Computed values

ordered CdS₀.₅Se₀.₅ in P4/mmm, no. 123 (+0.8% [001] uniaxial strain) was studied in GGA-PBEsol, where its average volume per atom equals 21 Å3/atom. In₂GaAlO₆ in P6̄m2, no. 187 (under biaxial strain of -2.25% in the (0001) plane) was studied in PBE+D3 (remark: doubtful), where its harmonic average of the effective mass of holes over crystal directions equals 2.168 m0. Ta₂NbN₃ in P6̄m2, no. 187 (+1.6% [11̄00] uniaxial strain) was studied in MACE-MPA-0 (machine-learned potential), where its strain energy per atom equals 4.623 meV atom⁻¹ and its σ_uniaxial (tensile > 0) equals 8.567 GPa. Ge₂InTaO₆ in P4/mmm, no. 123 was studied in r2SCAN+rVV10, where its formation energy per atom equals -1.6 eV/atom. Hf₃Si₂ in P4/mbm, no. 127 was studied in DFT-LDA, where its average volume per atom equals 17 Å3/atom. 4H-SnS₂ (under biaxial strain of +1.6% in the (0001) plane) was studied in PBE+D3(BJ), where its cell parameter a equals 3.727 Å, its c-axis length equals 11.50 Å, its density ρ equals 4.390 g/cm3, its average nearest-neighbour interatomic distance equals 2.599 Å, its shortest S nearest-neighbour distance equals 2.598 Å and its longest S bond length in the first coordination shell equals 2.600 Å. Experimentally, unstrained SnS2 (C27 polytype, P63mc) has a = 3.649 Å. Experimentally, unstrained SnS2 (berndtite, P-3m1) has a density of 4.5 g/cm³ (synthetic). Within GGA-PBEsol, HfZrTi₂O₈ in P4̄m2, no. 115 is found to have an average volume per atom of 10 Å3/atom. Within GGA-PBEsol, Fe₆PtAu in P4/mmm, no. 123 (+1.5% strain along the [110] axis, no transverse cell relaxation) is found to have an average DOS within approximately ±0.2 eV of the Fermi level of 1.005 states/eV per atom, a spin polarisation of the electronic states near the Fermi level of -63.66 %, a largest single-site spin moment (m_max) of 2.675 μB, a strain energy per atom of 2.703 meV atom⁻¹ and a σ_uniaxial (tensile > 0) of 4.468 GPa.